Calculated properties

formula  system  theory  remark  adsorption energy (negative values indicate binding) [eV]
NH3 adsorbed on Mo(110) precovered with 1.1 PhMe per nm²  supercell area of 1.75 nm²  r2SCAN+rVV10//rev-vdW-DF2  the same calculation in rev-vdW-DF2 missed its lab check on clean surfaces  -1.01